Calculated properties

compound, space group, functional, average distance between Zr and its 2 nearest neighbours [Å], average distance between Hf and its 2 nearest neighbours [Å]
Hf2ZrTi6CN2, Cm, r²SCAN, 2.342, 2.305